{"compound": "zinc-blende ZnS", "system": "zirconium atom occupying a zinc lattice site, atoms exchanged with reservoirs of the pure elements", "method": "rev-vdW-DF2 with HSE06 band edges", "remark": "not checked against measurements", "formation energy (EF = Eg/2) [eV]": 0.21, "most stable charge state with the Fermi level at midgap [e]": 2}
{"compound": "amorphous Si-O-C network in which 9% of the atoms are C and none are H (model stoichiometry Si₄₂C₁₀O₆₄)", "system": "reaction Si-C + HCl → Si-Cl + H-C of one molecule with one Si-C bond, at one 1.88 Å bond picked for a low transition state, with the attacked Si bonded to 2 O and 2 C, and the leaving C to 4 Si at angles of 87°, 109° and 139° to the bond, at the transition state", "method": "r2SCAN+rVV10", "remark": "the glass is a bond-switching model", "Bader charge on Si at the site of attack [e]": 2.96, "AIM charge on the departing carbon atom [e]": -2.38, "AIM charge on the chlorine atom from the reactant molecule [e]": -0.66, "atoms-in-molecules (AIM) net charge of the transferred hydrogen [e]": 0.21}
{"compound": "amorphous In-Zn oxide (In:Zn = 1:1)", "system": "O atom (bonded to 1 In and 3 Zn; 2.77 Å from the defect) at interstitial H (charge -1; as H on metal; nearest metals Zn at 1.7 Å, Zn at 1.8 Å, Zn at 2.8 Å, Zn at 3.1 Å and In at 3.5 Å)", "method": "r2SCAN", "remark": "not checked against measurements; a learned potential made the glass; usually not the lowest form at this charge; without the cell's charged background, about 0.2 eV higher per unit of positive charge; with the core hole its sign may differ", "O 1s BE shift (initial state only) vs. mean O BE of the defect-free film [eV]": 0.03, "O 1s BE shift (initial state only, same atom, defective minus pristine) [eV]": -0.47}
{"compound": "Ge", "space_group": "Fd-3m, no. 227", "system": "ordered alloy with Se on 1 of 16 Ge sites, neutral Ge₁₅Se supercell, space group F-43m, (111)[11-2] shear, all other stress components relaxed", "method": "PBEsol", "remark": "not checked against measurements; earlier instabilities weren't tested", "ideal shear strength (first maximum of the true stress) [GPa]": 3.23, "engineering shear strain γ at the ideal shear strength [%]": 29.9, "relative change in theoretical shear strength compared with the undoped material [%]": -31.7}
{"compound": "alpha-Al₂O₃", "space_group": "R-3c, no. 167", "system": "hydrogen in an interstitial position paired with a fluorine atom occupying an oxygen lattice site, overall spin moment 1 μB when the defect charge is +1, 0 μB when it is 0", "method": "r2SCAN", "remark": "one charge is never the lowest (negative U); one vibration describes it poorly; such barriers missed their lab check, and real ones can be far lower", "classical electron trapping barrier from configuration-coordinate potential energy curves, defect charge +1 before capture [eV]": 0.47, "nonradiative electron capture barrier in the Marcus approximation, charge state +1 before capture [eV]": 0.12, "hole capture barrier from Marcus theory (initial charge state 0) [eV]": 0.02}
{"compound": "adsorbed Nb monomer on the p(2×2) buckled-dimer phase of clean Si(100)", "method": "r2SCAN+rVV10", "shortest distance to an Si atom at the transition state of the lowest-barrier hop [angstrom]": 2.47, "perpendicular height at the transition state for the most favourable hop, referenced to the clean surface's highest atom [angstrom]": 1.20, "Bader charge at the transition state of the lowest-barrier hop [e]": 0.66, "magnitude of the adatom's Hirshfeld spin moment at the transition state of the lowest-barrier hop [μ_B]": 2.55}
{"compound": "amorphous In-Ga-O with In:Ga = 2:1", "system": "Ga atom (bonded to 5 O; 3.71 Å from the defect) at an O vacancy holding one H (charge -1; as H on metal; the missing O was bonded to 2 In and 2 Ga; nearest metals In at 1.9 Å, Ga at 1.9 Å, Ga at 2.1 Å, In at 2.6 Å and Ga at 3.5 Å)", "method": "r2SCAN", "remark": "not checked against measurements; a learned potential made the glass; metals trap two of the electrons, and in HSE06 such forms are almost never as stable as charge +1; without the cell's charged background, about 0.2 eV higher per unit of positive charge; with the core hole its sign may differ", "Ga 1s BE shift (initial state only) vs. mean Ga BE of the defect-free film [eV]": 0.30, "Ga 1s BE shift (initial state only, same atom, defective minus pristine) [eV]": -0.07}
{"compound": "HF attack on an Al(OH)₂(H₂O)-PH₂ cluster representing AlP with Al–P bond rupture in aqueous medium", "system": "explicit solvation by 3 further H2O, 1 mol dm⁻³ etchant, direct mechanism involving no adduct, as an alternative to the lowest route found", "method": "LC-ωPBE-D3(BJ)/SMD//B3LYP-D4", "remark": "this method missed its lab check; the metal has fewer neighbors than in many solids, so may react far more easily than its film; the metal may hold too few waters; ωB97M-V's barriers on metals are below measured ones", "ΔG‡ at 25 °C (maximum rise in G from the reactants or any prior minimum) [kJ/mol]": 41.3}
{"compound": "amorphous InGaZnO_x (In/Ga/Zn molar ratio 1/4/1)", "system": "Ga atom (bonded to 5 O; 2.38 Å from the defect) (the higher in coupling of 2 such) at interstitial H (charge +1; as a hydroxyl; nearest metals Ga at 2.4 Å, Ga at 2.4 Å, Zn at 2.4 Å, Ga at 2.8 Å and Zn at 3.1 Å)", "method": "r2SCAN", "remark": "such values missed their lab check; a learned potential made the glass", "C_Q (e²qQ/h) of ⁷¹Ga [MHz]": 16.2, "ηQ": 0.59}
{"compound": "Zn-doped tetragonal (P42/nmc) Hf₀.₅Zr₀.₅O₂ with Zn on 3.12% of cation sites and compensating vacancies on 1.56% of O sites", "system": "epitaxially strained to the (111) plane of the polar phase at +2% biaxial strain, in its own lowest-energy orientation, single Zr₁₆Hf₁₅ZnO₆₃ SQS", "method": "r2SCAN+rVV10", "remark": "the tetragonal cell is distorted, and is tetragonal only on average", "mean Zn charge state from Bader partitioning, positive for electron loss [e]": 1.36, "mean Hf charge state from Bader partitioning, positive for electron loss [e]": 2.73, "mean Zr charge state from Bader partitioning, positive for electron loss [e]": 2.69, "mean O charge state from Bader partitioning, positive for electron loss [e]": -1.35}
{"compound": "4H-SiC", "space_group": "P6₃mc, no. 186", "system": "silicon antisite on the carbon site paired with a magnesium atom occupying a silicon lattice site, 4H polytype, charge -1, spin 1/2, on the quasi-cubic site of C and the quasi-cubic site of Si, about C3v symmetry, nucleus: C with 4 Si at 1.87 to 1.89 Å, 5.8 Å from the atom with the most spin, mean of 6 alike", "method": "DD-PBE0 on HSE06 geometries", "¹³C isotropic hyperfine parameter a_iso [MHz]": 1.80, "b(¹³C) (where A∥ = a + 2b) [MHz]": 0.34, "Voronoi spin population of the atom [electrons]": 0.003}
{"compound": "(0001)-oriented GaN whose top Ga sites are 75% NH₂-covered and otherwise NH₃-covered", "system": "etch step *Ga + *NH2 + HI(g) → *Ga-I + NH3(g) (HI turning NH2 into NH3), 1.05 nm² surface cell", "method": "RPBE//r2SCAN+rVV10", "remark": "not checked against measurements; a higher saddle may lie on the way; the polar slab has an unscreened field; the saddle covers only a later part of the step; the saddle covers only part of the step; the saddle may be that of another motion", "reverse activation barrier relative to the adsorbed products [eV]": 0.75}
{"compound": "Ag", "space_group": "Fm-3m, no. 225", "system": "free-standing 1.19 nm thick (111) film, slab of 5 atomic layers, ordered H adlayer (6.9 atoms/nm²) on the top surface, 300 K, transport along [10-1]", "method": "RPBE on rescaled r2SCAN geometries", "remark": "not checked against measurements", "conductance per unit width in the ballistic limit [G₀/nm]": 8.68, "area-specific ballistic conductance G_bal/A [×10¹⁵ S/m²]": 0.554, "(G_bal/A)/(G_bal/A)_bulk": 0.639, "conductivity normalised by its bulk value at the same constant τ": 0.462, "fraction of the adsorbate-free film's ballistic conductance along the same lattice direction": 0.622}
{"compound": "cubic diamond (C)", "system": "substitutional sulfur impurity paired with a substitutional germanium impurity, charge -1, spin 1/2, about Cs symmetry, nucleus: Ge with 3 C at 1.77 to 1.78 Å and 1 S at 1.98 Å, part of the defect, 2.71 Å from the atom with the most spin", "method": "r2SCAN on HSE06 geometries", "germanium-73 quadrupole coupling constant (QCC) [MHz]": -14.8, "Voronoi spin population of the atom [electrons]": 0.006}
{"compound": "TaSi2", "space_group": "P6222", "system": "free-standing 0.43 nm thick (10-11) film, 11 atomic layers, both faces Si-terminated and cut 0.67 Å above the next Si layer, 300 K, current along [11-2-3]", "method": "RPBE on rescaled r2SCAN geometries", "remark": "not checked against measurements; functionals differ widely on its moments", "ballistic conductance per unit width at E − EF = -0.2 eV [G₀/nm]": 1.89, "ballistic conductance per unit width at E − EF = -0.1 eV [G₀/nm]": 1.91, "ballistic conductance per unit width at E − EF = +0.1 eV [G₀/nm]": 1.63, "ballistic conductance per unit width at E − EF = +0.2 eV [G₀/nm]": 1.12}
{"compound": "amorphous InGaZnO_x (In/Ga/Zn molar ratio 3/1/1)", "system": "O atom (bonded to 1 In and 3 Zn; to 1 In and 2 Zn without the defect; 3.20 Å from the defect) at an O vacancy holding one H (charge -1; as H on metal; the missing O was bonded to 2 In and 2 Zn; nearest metals Zn at 1.7 Å, In at 2.2 Å, Zn at 2.3 Å, In at 2.6 Å and Zn at 3.7 Å)", "method": "HSE06 on r2SCAN geometries", "remark": "such values missed their lab check; a learned potential made the glass; it may ionize in a larger cell; metals trap two of the electrons, and in HSE06 such forms are almost never as stable as charge +1", "¹⁷O quadrupole coupling C_Q (eQV_zz/h) [MHz]": -2.59}
{"compound": "O vacancy in the near-interface region of amorphous HfO₂ on a single MoS₂ layer", "system": "site in the amorphous HfO₂ film, 5.0 Å off interface 2, CN = 3 (Hf)", "method": "HSE06+D3(BJ)", "remark": "one site in one model; one charge is only metastable; the defect moves or rebonds away from this site; not converged with the cell's size; a lower structure may be missing; this method missed its lab check", "Fermi level above the amorphous HfO₂ VBM at which charge states +2 and 0 have equal formation energy [eV]": 5.09, "EC − Et (+2/0, a-HfO₂) [eV]": 0.46}
{"compound": "the reactant complex of the gas-phase insertion Nb(CH3)3Cl2 + SiCl2 → Nb(SiCl3)(CH3)3Cl", "system": "singlet", "method": "ωB97X-D3(BJ)", "r(Nb–Cl) of the scissile bond [angstrom]": 2.72, "MBO of the Nb–Cl bond that breaks in the reaction": 0.47, "Nb–Si distance (bond formed in the reaction) [angstrom]": 3.33, "Mayer bond order for the niobium–silicon bond established in the course of the reaction": 0.05, "Si–Cl distance (bond formed in the reaction) [angstrom]": 2.21, "Mayer bond order for the silicon–chlorine bond established in the course of the reaction": 0.84}
{"compound": "H-terminated Si₀.₅Ge₀.₅(100)-(2×1) (one H per dimer atom)", "system": "those unreacted Si-H bonds that were held in place (3 per cell) around the step Si-H* + Hf(NEtMe)4 → Si-Hf(NEtMe)3* + HNEtMe, cell area 1.2 nm²", "method": "finite-field PBEsol", "remark": "not checked against measurements; one random arrangement of the alloy; the product may have lower forms; each bond is taken as a local mode", "ΣI_IR of their stretches (after the step, E ∥ surface normal) [km/mol]": 31}
{"compound": "amorphous InGaZnO4 of low density (5.53 g/cm³)", "system": "O atom (bonded to 1 Ga and 2 Zn; 2.27 Å from the defect) at an O vacancy with one H 4.3 Å away (charge +1; as H on metal; the missing O was bonded to 3 Ga and 1 Zn; the metals nearest to the vacant site are Ga at 2.1 Å, Zn at 2.2 Å, Ga at 2.4 Å, Ga at 2.5 Å and Ga at 3.1 Å)", "method": "r2SCAN", "remark": "not checked against measurements; a learned potential made the glass; the structure isn't a minimum in HSE06; without the cell's charged background, about 0.2 eV higher per unit of positive charge; with the core hole its sign may differ", "O 1s BE shift (initial state only) vs. mean O BE of the defect-free film [eV]": -0.50, "O 1s BE shift (initial state only, same atom, defective minus pristine) [eV]": -0.14}
{"compound": "transition state of the gas-phase protolysis Ni(CH2CHCH2)Cp + CH3CH(CH3)OH → Ni(CH3CH(CH3)O)Cp + CH3CHCH2", "system": "reaction path with spin multiplicity 1", "method": "ωB97X-D3(BJ)", "remark": "spin-contaminated", "bond-breaking Ni···C distance [angstrom]": 2.06, "Mayer bond order of the breaking Ni–C bond": 0.96, "bond-breaking H···O distance [angstrom]": 1.25, "Mayer bond order of the breaking H–O bond": 0.38, "length of the forming Ni–O bond [angstrom]": 1.90, "forming-bond Ni-O Mayer BO": 0.58}
{"compound": "amorphous In-Zn-O with In:Zn = 1:3", "system": "O atom (bonded to 1 In and 3 Zn; 3.14 Å from the defect) at an O vacancy holding two H (charge +2; as one H on metal and a hydroxyl; the missing O was bonded to 4 Zn; nearest metals Zn at 1.9 Å, Zn at 1.9 Å, Zn at 2.1 Å, Zn at 3.2 Å and Zn at 3.4 Å)", "method": "r2SCAN", "remark": "not checked against measurements; a learned potential made the glass; without the cell's charged background, about 0.2 eV higher per unit of positive charge; with the core hole its sign may differ", "O 1s BE shift (initial state only) vs. mean O BE of the defect-free film [eV]": 0.41, "O 1s BE shift (initial state only, same atom, defective minus pristine) [eV]": 0.14}
{"compound": "C vacancy near the nitrided SiO₂/4H-SiC interfaces on both polar faces", "system": "0.8 Å into the 4H-SiC from interface 2, the C face, (000-1), of 4H-SiC against nitrided SiO2, at a site bonded to 1 O + 3 Si", "method": "HISS", "remark": "one site in one model; one charge is only metastable; the same calculation in HSE06 missed its lab check", "Fermi level above the 4H-SiC VBM at which charge states 0 and -1 have equal formation energy [eV]": 3.75, "Fermi level above the 4H-SiC VBM at which charge states -1 and -2 have equal formation energy [eV]": 3.91}
{"compound": "a parallel bilayer of GaSe-type AlSe on HfSe2 in AbC AbbA stacking", "system": "sites lettered from the bottom, anions in capitals, strained to a common lattice", "method": "r2SCAN+rVV10", "remark": "not checked against measurements", "spacing of the atomic planes bounding the van der Waals gap [angstrom]": 3.230, "electrostatic potential step Δφ across the slab (vacuum above minus below) [mV]": 90.5, "rigid-layer shear mode frequency [cm-1]": 14.7, "interlayer breathing mode of rigid layers [cm-1]": 27.7, "transferred electron density Δn (bottom layer → top layer) [×10¹² cm⁻²]": -1.88}
{"compound": "silanol-terminated SiO₂(101) in the α-cristobalite structure, αOH = 4.9 OH/nm² (single silanols only)", "system": "reaction O-Zr(C5H5)(NMe2)2* + O3 → O-Zr(C5H5)(NMe2)(NMeCH2-OOOH)* (oxidant's insertion; following O-H* + ZrCp(NMe2)3 → O-Zr(C5H5)(NMe2)2* + HNMe2; the grafted Zr is bonded to one O of the surface), 1.63 nm² surface cell", "method": "transition-state theory on HSE06-D3(BJ)//r2SCAN+rVV10", "remark": "not checked against measurements; a higher saddle may lie on the way; a lower path may exist; one determinant describes ozone poorly", "base-10 logarithm of the per-site rate (s⁻¹, per free site) of barrier crossing from the gas at 1 Torr and 100 °C": 4.1, "base-10 logarithm of the per-site rate (s⁻¹, per free site) of barrier crossing from the gas at 1 Torr and 200 °C": 3.4, "base-10 logarithm of the per-site rate (s⁻¹, per free site) of barrier crossing from the gas at 1 Torr and 300 °C": 3.0, "base-10 logarithm of the per-site rate (s⁻¹, per free site) of barrier crossing from the gas at 1 Torr and 400 °C": 2.7}
{"compound": "bond-breaking step CH₃CH₂OH* → CH₃CH₂O* + hydrogen adatom on molybdenum (110) with a preadsorbed C₆H₆ density of 1.7 nm⁻²", "system": "surface cell area 1.75 nm²", "method": "optB88-vdW//rev-vdW-DF2", "remark": "the same calculation in rev-vdW-DF2 missed its lab check on clean surfaces' barriers", "intrinsic activation energy of the surface step, from the adsorbed reactant [eV]": 0.14, "Ea,rev (from separately adsorbed products) [eV]": 1.82}
{"compound": "Si₂N₂O", "system": "recoiling N atom, sinoite structure, axes c < b < a, PKA bonded to 3 Si, 200-atom supercell, 0 K, recoil about 3° off [010] and 26° from the nearest bond direction, impact parameter 0.6 Å to the N atom 2.8 Å ahead, single trajectory at 27.1 eV PKA energy", "method": "r2SCAN molecular dynamics", "distance of the primary knock-on atom (PKA) from its initial position at 26.37 fs [angstrom]": 2.05, "distance of the primary knock-on atom (PKA) from its initial position at 39.17 fs [angstrom]": 2.60, "distance of the primary knock-on atom (PKA) from its initial position at 59.35 fs [angstrom]": 2.81, "distance of the primary knock-on atom (PKA) from its initial position at 87.25 fs [angstrom]": 2.71, "distance of the primary knock-on atom (PKA) from its initial position at 131.74 fs [angstrom]": 2.37, "distance of the primary knock-on atom (PKA) from its initial position at 195.11 fs [angstrom]": 1.69}
{"compound": "pristine Ru(0001) slab", "system": "band of the C-C stretch of CH bonded to two C and Ru (mixed with the bend of CH bonded to two C and two Ru; the 2nd highest in wavenumber of 4 such; one mode per cell) at the reacting site after the step RuCp2 → C10H9Ru* + H* (RuCp2 dissociates at a C-H bond of a ring), cell area 1.0 nm²", "method": "rev-vdW-DF2", "remark": "the product may have lower forms", "average bond length for the stretching mode [angstrom]": 1.439}
{"compound": "HfO₂", "space_group": "Pca2₁, no. 29", "system": "lutetium atom occupying a hafnium lattice site, charge +1, spin 1, about C1 symmetry, nucleus: Lu with 7 O at 2.13 to 2.39 Å, part of the defect, 2.35 Å from the atom with the most spin", "method": "DD-PBE0 on HSE06 geometries", "remark": "a lower, rearranged state exists; the electron may be partly the host's own; the isotropic part lacks core polarization", "A_iso(¹⁷⁵Lu) [MHz]": -6.77, "anisotropic ¹⁷⁵Lu hyperfine constant b (A∥ = a + 2b) [MHz]": 3.87}
{"compound": "the gas-phase ligand exchange Rh(EtCp)(chd) + AlCl3 → Rh(chd)Cl + Al(EtCp)Cl2", "system": "chd: 1,3-cyclohexadiene", "method": "transition-state theory with Eckart tunneling on PW6B95-D3(BJ)//ωB97X-D3(BJ)", "remark": "not checked against measurements; in ωB97M-V at 300 °C it's limited by the products' separation, so only an upper bound; overstated, as the saddle lies below the reactants", "log10 of the bimolecular rate constant in cm³/(molecule·s) at 100 °C (high-pressure limit)": -25.7, "log10 of the bimolecular rate constant in cm³/(molecule·s) at 200 °C (high-pressure limit)": -22.0, "log10 of the bimolecular rate constant in cm³/(molecule·s) at 300 °C (high-pressure limit)": -19.6, "log10 of the bimolecular rate constant in cm³/(molecule·s) at 400 °C (high-pressure limit)": -17.9}
{"compound": "short-circuited TiN(111)/Pca2_1-ZrO₂(001)/TiN(111) heterostructure with each electrode terminated by its Ti plane", "system": "8 cation planes thick, rock-salt TiN strained to fit the film, abrupt single-domain model, polarization counted from cubic fluorite, with 1/2 O removed and 1/2 F added for each outermost cation at its top interface, polarized toward the top interface, planes counted from the interface that the polarization points away from", "method": "r2SCAN+rVV10", "remark": "not checked against measurements", "out-of-plane polar offset Δz(cation–anion) at cation plane 2 [angstrom]": 0.26, "out-of-plane polar offset Δz(cation–anion) at cation plane 3 [angstrom]": 0.27, "out-of-plane polar offset Δz(cation–anion) at cation plane 4 [angstrom]": 0.27, "out-of-plane polar offset Δz(cation–anion) at cation plane 5 [angstrom]": 0.28, "out-of-plane polar offset Δz(cation–anion) at cation plane 6 [angstrom]": 0.27, "out-of-plane polar offset Δz(cation–anion) at cation plane 7 [angstrom]": 0.26}
{"compound": "cluster of 4 Pd atoms on the clean β-Si₃N₄(0001) surface", "system": "lowest-lying isomer found, unreacted with the support", "method": "r2SCAN+rVV10", "remark": "this method missed its lab check; a much lower form may have been missed; this method wrongly makes the bulk metal magnetic; the surface is metastable, as it has a lower form", "ΔE per atom relative to bulk metal [eV]": 0.14}